With ωB97M-V//ωB97X-D3(BJ), we obtain for gaseous W(OH)2 (name: dihydroxotungsten) (remark: not checked against measurements) an anion vertical detachment energy of 1.42 eV.
Calculations on gaseous TaHF2 (name: difluorohydridotantalum) with r2SCAN-D4//ωB97X-D3(BJ) (remark: not checked against measurements) yield an anion vertical detachment energy of 0.81 eV.
With r2SCAN-D4//ωB97X-D3(BJ), we obtain for gaseous CuCl(NMe3) (name: chloro(trimethylamine)copper) (remark: not checked against measurements; the ion is at best metastable) an anion vertical detachment energy of 0.91 eV.
With r2SCAN-D4//ωB97X-D3(BJ), we obtain for gaseous GaH3(thf) (name: trihydrido(tetrahydrofuran)gallium) (remark: not checked against measurements; the ion is at best metastable) an E(neutral) − E(anion) at the optimised anion geometry (weakly bound fragments) of 1.36 eV.
With ωB97M-V//ωB97X-D3(BJ), we obtain for gaseous WS3 (name: tungsten trisulfide) (remark: not checked against measurements; lacks the spin-orbit correction) an anion vertical detachment energy of 4.39 eV.
Calculations on gaseous SiH2MeCl (name: chloro(methyl)silane) with r2SCAN-D4//ωB97X-D3(BJ) (remark: not checked against measurements; the ion is at best metastable) yield an anion vertical detachment energy of 1.80 eV.
Calculations on gaseous C6F6 (name: hexafluorobenzene) with r2SCAN-D4//ωB97X-D3(BJ) (remark: not checked against measurements) yield an anion vertical detachment energy of 1.61 eV.
Calculations on gaseous MoCl2(CO)3 (name: tricarbonyldichloromolybdenum) with PBE0-D3(BJ)//ωB97X-D3(BJ) (remark: not checked against measurements) yield an anion vertical detachment energy of 3.92 eV.
Calculations on gaseous WCl(OH) (name: chloro(hydroxo)tungsten) with ωB97M-V//ωB97X-D3(BJ) (remark: not checked against measurements) yield an anion vertical detachment energy of 1.77 eV.
Calculations on gaseous ZrCl2I (name: dichloroiodozirconium) with B2GP-PLYP-D3(BJ)//ωB97X-D3(BJ) (remark: not checked against measurements; a ground state's spin is unsure; probably a little low, as the bonds to iodine come out too short) yield an anion vertical detachment energy of 1.67 eV.
With ωB97M-V//ωB97X-D3(BJ), we obtain for gaseous Mo(CO)(CNMe) (name: carbonyl(methyl isocyanide)molybdenum) (remark: not checked against measurements) an anion vertical detachment energy of 1.31 eV.
Calculations on gaseous ZnCl(dmp) (name: chloro(3-dimethylaminopropyl)zinc) with r2SCAN-D4//ωB97X-D3(BJ) (remark: not checked against measurements; the ion is at best metastable) yield an anion vertical detachment energy of 0.95 eV.
Calculations on gaseous TiOBr2 (name: dibromooxotitanium) with ωB97M-V//ωB97X-D3(BJ) (remark: not checked against measurements; unsure, as CCSD(T) disagrees) yield an anion vertical detachment energy of 3.09 eV.
Calculations on gaseous MoCpMe(CO)3 (name: tricarbonyl(cyclopentadienyl)(methyl)molybdenum) with ωB97M-V//ωB97X-D3(BJ) (remark: not checked against measurements; spin-contaminated) yield a vertical detachment energy (VDE) of the structurally rearranged anion of 2.61 eV.
Calculations on gaseous Cu(acac)(NCMe) (name: (acetonitrile)(acetylacetonato)copper) with ωB97M-V//ωB97X-D3(BJ) (remark: not checked against measurements; the ion is at best metastable) yield an anion vertical detachment energy of 1.09 eV.
Calculations on gaseous Co2(CO)8 (name: dicobalt octacarbonyl) with ωB97M-V//ωB97X-D3(BJ) (remark: not checked against measurements; spin-contaminated) yield a vertical detachment energy (VDE) of the structurally rearranged anion of 2.63 eV.
With r2SCAN-D4//ωB97X-D3(BJ), we obtain for gaseous ZrF(NH2) (name: amidofluorozirconium) (remark: not checked against measurements) an anion vertical detachment energy of 0.60 eV.
Calculations on gaseous SiF3(NHtBu) (name: (tert-butylamino)trifluorosilane) with B2GP-PLYP-D3(BJ)//ωB97X-D3(BJ) (remark: not checked against measurements; the ion is at best metastable) yield an anion vertical detachment energy of 1.76 eV.
With PBE0-D3(BJ)//ωB97X-D3(BJ), we obtain for gaseous BCl2(OSiMe3) (name: dichloro(trimethylsiloxy)borane) (remark: not checked against measurements; the ion is at best metastable) an anion vertical detachment energy of 1.61 eV.
Calculations on gaseous BCl(AsH3) (name: (arsine)chloroboron) with ωB97M-V//ωB97X-D3(BJ) (remark: not checked against measurements) yield a vertical detachment energy (VDE) of the structurally rearranged anion of 0.86 eV.
With ωB97M-V//ωB97X-D3(BJ), we obtain for gaseous TaMe4 (name: tetramethyltantalum) (remark: not checked against measurements) an anion vertical detachment energy of 0.49 eV.
Calculations on gaseous Ru(Me-amd)2 (name: bis(N,N'-dimethylacetamidinato)ruthenium) with r2SCAN-D4//ωB97X-D3(BJ) (remark: not checked against measurements; more diffuse functions might bind the anion more) yield an anion vertical detachment energy of 0.38 eV.
Calculations on gaseous FeI(CO)3 (name: tricarbonyliodoiron) with B2GP-PLYP-D3(BJ)//ωB97X-D3(BJ) (remark: not checked against measurements; a ground state's spin is unsure; spin-contaminated; probably a little low, as the bonds to iodine come out too short) yield an anion vertical detachment energy of 2.66 eV.
Calculations on gaseous Ti(SH)2 (name: bis(sulfanyl)titanium) with CCSD(T)//ωB97X-D3(BJ) (remark: not checked against measurements; a ground state's spin is unsure; not a one-electron transition, so may not be a spectrum's first strong band) yield an anion vertical detachment energy of 1.46 eV.